Relaxed structures from a DFT study of Hf on Al's site next to Y on Al's site in Al2O3 (R-3c)

They can include metastable forms, forms that only their symmetry keeps from distorting, and reference structures, such as a clean host or a free molecule. Many lattices were held, and may come from another functional. Learned potentials proposed many of the starting structures, and made any amorphous part.

A supercell with the defect (74 Al, 1 Hf, 114 O and 1 Y atoms, net moment 1 μB), relaxed in HSE06:
190
Lattice="4.7596 10.9917 -4.3321 7.1393 -9.6178 -4.3321 -11.8989 -1.374 -4.3321" pbc="T T T"
Al 0.054 -0.001 -11.089
Al 0.064 -2.786 -10.62
Al -2.377 1.448 -10.62
Al 2.417 1.39 -10.587
O -0.919 -4.141 -9.765
O -3.245 -3.129 -9.795
O 1.695 -2.879 -9.76
O -0.426 -1.247 -9.795
O -3.465 0.254 -9.795
O -0.713 1.273 -9.765
O -3.112 2.906 -9.76
O -0.924 4.128 -9.755
O -3.118 5.395 -9.755
O -3.106 -5.488 -9.727
O 4.047 -1.259 -9.749
O 6.234 -0.001 -9.741
O 1.548 0.053 -9.728
O 4.058 1.267 -9.747
O 1.657 2.859 -9.744
Y -2.379 -1.374 -9.072
Al -4.773 -5.513 -8.912
Al 0.016 -5.505 -8.908
Al 2.403 -1.379 -8.912
Al 7.143 -1.391 -8.917
Al 4.769 2.749 -8.899
Al -4.765 2.769 -8.912
Al 0.001 2.766 -8.908
Al -2.401 6.869 -8.906
Al -4.758 -8.251 -8.425
Al -2.385 -4.238 -8.426
Al 2.403 -4.133 -8.439
Al 4.766 0.004 -8.425
Al 9.52 0 -8.425
Al -4.856 0.064 -8.426
Al 0.105 0.052 -8.426
Al -2.381 4.146 -8.439
Al 2.383 4.109 -8.418
Al -4.744 8.249 -8.437
O -3.825 -9.618 -7.587
O -1.651 -8.36 -7.574
O -6.414 -8.346 -7.59
O -4.04 -6.777 -7.57
O 0.734 -6.77 -7.58
O -1.443 -5.552 -7.574
O -6.227 -5.503 -7.597
O 3.31 -5.497 -7.586
O -4.052 -4.263 -7.577
O 0.769 -4.276 -7.587
O 5.489 -4.24 -7.589
O 7.852 -2.659 -7.629
O -6.465 -2.649 -7.587
O 3.121 -2.643 -7.597
O 0.96 -1.378 -7.577
O 5.677 -1.383 -7.59
O -6.464 -0.095 -7.574
O 3.13 -0.111 -7.57
O -4.044 1.519 -7.577
O 0.771 1.524 -7.574
O 5.484 1.495 -7.587
O 3.308 2.749 -7.573
O -6.227 2.765 -7.57
O -1.44 2.802 -7.587
O 8.052 2.774 -7.63
O -4.03 4.023 -7.597
O 0.738 4.02 -7.58
O 5.482 4.02 -7.584
O -6.399 5.607 -7.59
O -1.653 5.613 -7.586
O 3.106 5.6 -7.571
O -3.832 6.873 -7.589
O 0.917 6.857 -7.553
O -6.382 8.128 -7.63
O -1.655 8.13 -7.573
O -4.017 9.731 -7.584
O -1.544 -2.851 -7.548
O -4.075 -1.359 -7.547
O 10.434 -1.364 -7.544
O 7.882 -0.11 -7.544
O -1.518 0.087 -7.547
O 10.244 1.473 -7.544
Al 9.493 -2.794 -6.757
Al 7.115 1.42 -6.757
Al -2.389 -6.888 -6.727
Al 2.38 -6.862 -6.737
Al -7.147 -6.848 -6.747
Al -4.863 -2.798 -6.733
Al 0.097 -2.814 -6.733
Al 4.746 -2.766 -6.747
Al -7.149 1.392 -6.727
Al 2.402 1.374 -6.726
Al -2.37 1.489 -6.733
Al -4.735 5.492 -6.747
Al -0.005 5.492 -6.737
Al 4.759 5.5 -6.736
Al -2.374 9.617 -6.736
Al -4.76 -5.506 -6.259
Al -0.003 -5.522 -6.252
Al 4.761 -5.502 -6.263
Al -7.159 -1.357 -6.252
Al 2.39 -1.37 -6.259
Al 7.076 -1.41 -6.288
Al -9.522 2.709 -6.255
Al -4.767 2.754 -6.259
Al 0.026 2.757 -6.251
Al 4.729 2.77 -6.255
Al -2.373 6.873 -6.263
Al 7.135 6.872 -6.263
Al 2.383 -9.609 -6.246
Hf -2.378 -1.374 -6.25
Al 2.372 6.867 -6.246
O 4.035 -9.734 -5.413
O 1.648 -8.129 -5.413
O 6.403 -8.146 -5.409
O -0.922 -6.883 -5.405
O 3.838 -6.862 -5.426
O -3.107 -5.631 -5.41
O 1.651 -5.617 -5.415
O 6.407 -5.623 -5.417
O -5.547 -4.039 -5.427
O -0.703 -4.036 -5.381
O 4.027 -4.025 -5.424
O -3.412 -2.907 -5.383
O 1.513 -2.786 -5.427
O 6.18 -2.776 -5.428
O -8.068 -2.742 -5.415
O -10.242 -1.484 -5.413
O -5.521 -1.494 -5.381
O -0.534 -1.503 -5.383
O 4.028 -1.492 -5.423
O -7.878 0.118 -5.405
O 1.672 0.123 -5.41
O 6.395 0.119 -5.433
O -3.189 0.287 -5.383
O -10.448 1.349 -5.415
O -5.7 1.385 -5.41
O -0.912 1.407 -5.381
O 3.836 1.379 -5.412
O -7.87 2.632 -5.412
O 1.663 2.642 -5.405
O -3.103 2.702 -5.426
O 6.321 2.687 -5.395
O -5.48 4.233 -5.423
O -0.718 4.237 -5.415
O 4.014 4.253 -5.415
O -3.286 5.499 -5.424
O 1.458 5.491 -5.413
O 6.207 5.507 -5.417
O -0.734 6.754 -5.425
O 4.025 6.772 -5.409
O 1.654 8.36 -5.413
O 6.418 8.351 -5.426
O 3.833 9.617 -5.414
Al 4.745 -8.238 -4.585
Al 2.393 -4.141 -4.574
Al -9.521 -0.008 -4.567
Al 4.745 -0.009 -4.576
Al -2.368 4.141 -4.574
Al 2.375 4.128 -4.567
Al 4.773 8.254 -4.585
Al -2.372 -4.171 -4.545
Al -4.804 0.019 -4.545
Al 0.041 0.03 -4.545
Al 2.37 -6.86 -4.105
Al -4.778 -2.772 -4.074
Al 0.032 -2.753 -4.074
Al 4.741 -2.762 -4.107
Al -7.151 1.379 -4.086
Al -2.389 1.403 -4.074
Al 2.391 1.382 -4.086
Al -0.002 5.481 -4.105
Al 4.754 5.499 -4.093
O 3.104 -5.381 -3.257
O -1.65 -2.86 -3.262
O 3.105 -2.866 -3.253
O -4.03 -1.262 -3.262
O -1.456 -0.001 -3.262
O 0.918 4.11 -3.252
O 3.104 5.374 -3.255
O 0.928 -4.126 -3.241
O 0.744 -1.262 -3.22
O -6.22 0.006 -3.24
O 3.291 0.002 -3.247
O -4.037 1.273 -3.22
O 0.738 1.263 -3.239
O -1.649 2.865 -3.241
O 3.106 2.863 -3.241
Al -2.379 -1.374 -2.42
Al 2.388 -1.378 -2.405
Al -0.002 2.744 -2.403
Al 0.008 -0.007 -1.914
